Within r²SCAN, HfY2CaCON2 (No. 129) is found to have a bulk elastic modulus of 167 GPa.
K2(NO2)(NO3) (P21/m) was studied in r²SCAN, where its cell volume per atom equals 17 Å³ per atom.
sulvanite-type NbCu3Te4 was studied in r²SCAN, where its cell volume per atom equals 26 Å³ per atom.
La3Zn22 (I41/amd) was studied in r²SCAN+rVV10, where its degree of elongation of the equilibrium particle shape equals 1.02, its ECS flatness equals 1, its largest {hkl} Wulff area fraction equals 20 %, its ⟨γ⟩_Wulff equals 1.43 J m-2, its formation energy of a 5 nm nanoparticle equals -0.134 eV per atom and its degree of sphericity of the equilibrium crystal habit equals 0.98.
Within the study of adsorption in BEEF-vdW (on RPBE's structures), a (100)-oriented surface of Ir3Sn2O10 (No. 65) (slab: large) is found to have a BEEF-vdW ensemble spread of the O* binding energy of 0.28 eV, a BEEF-vdW uncertainty in the adsorption energy of OOH of 0.40 eV and a BEEF-vdW error estimate for the adsorption energy of O relative to that of OOH of 0.17 eV.
Within derived from HSE06, and from the study of doping limits (r²SCAN+rVV10, against HSE06's band edges), Sr3Ag2S4 (R-3m) is found to have a doping-limit window width of 1.33 eV.
Within r²SCAN, a (102)-oriented surface of SnCeRbSe4 (No. 125) is found to have a surface formation energy of 0.2 J m-2.
Within LDA against the same mixture, Ga3Pt5 (No. 65) (compare: mixture) is found to have a LDA energy relative to the mixture of competing phases of 4 meV/atom.
Within HSE06, as a correction to r²SCAN, the (10-14) surface of Cs4TlPb2BiF12 (R-3) (remark: from the mean of two faces 0.6 eV apart) is found to have an IP_HSE06 of 5.09 eV and an EA (HSE06) of 0.45 eV.
Within r²SCAN, InV4B4 (No. 71) is found to have an E_form of -0.7 eV per atom.
A (211)-oriented surface of IrMnHf2 (No. 225) (non-spin-polarized) was studied in r²SCAN, where its surface formation energy equals 2.8 J m-2.
Within G0W0 from r²SCAN (with r²SCAN's spin-orbit coupling added), A-type Y2O3 is found to have a theoretical lowest direct G₀W₀ quasiparticle gap including SOC of 6.51 eV and a theoretical ΔEg (direct minus fundamental, SOC-corrected G0W0) of 0.18 eV.